RPBE on r²SCAN geometries predicts that substitutional platinum on an tantalum site in a-Ru50Ta50 (site-averaged) (remark: not checked against measurements; a learned potential made the glass; only 2 sites gave a value; sites were chosen for an easy hop of the host's atom) has a binding energy with an adjacent tantalum vacancy, positive when binding is favorable of 0.05 eV and a vacancy-mediated migration barrier into an adjacent Ta vacancy of 1.15 eV. RPBE on r²SCAN geometries predicts that substitutional potassium on an tantalum site in a-Ta39Al14N47 (site-averaged) (remark: not checked against measurements; a learned potential made the glass; some hops don't start from their lowest state; some hops differ from the host atom's; only 2 sites gave a value; sites were chosen for an easy hop of the host's atom) has a binding energy with an adjacent tantalum vacancy, positive when binding is favorable of -0.08 eV. PBEsol on r²SCAN geometries predicts that substitutional palladium on an tantalum site in a-Ta40W35Si25 (site-averaged) (remark: not checked against measurements; a learned potential made the glass; only 2 sites gave a value; sites were chosen for an easy hop of the host's atom) has a binding energy with an adjacent tantalum vacancy, positive when binding is favorable of 0.11 eV, a vacancy-mediated migration barrier into an adjacent Ta vacancy of 0.48 eV and an excess activation energy of vacancy-mediated hopping over Ta's own (hop barrier difference less vacancy binding) of -0.51 eV. PBEsol on r²SCAN geometries gives Pd on Ta's site in amorphous Ni50Ta50 (mean over sites) (remark: not checked against measurements; a learned potential made the glass; only 2 sites gave a value; sites were chosen for an easy hop of the host's atom) a binding energy with an adjacent tantalum vacancy, positive when binding is favorable of -0.22 eV and a vacancy-mediated migration barrier into an adjacent Ta vacancy of 0.39 eV. PBEsol on r²SCAN geometries predicts that substitutional boron on an tantalum site in a-Ta50Si20N30 (site-averaged) (remark: not checked against measurements; a learned potential made the glass; some hops differ from the host atom's; only 1 site gave a value; sites were chosen for an easy hop of the host's atom) has a binding energy with an adjacent tantalum vacancy, positive when binding is favorable of 0.27 eV and an excess activation energy of vacancy-mediated hopping over Ta's own (hop barrier difference less vacancy binding) of -1.24 eV.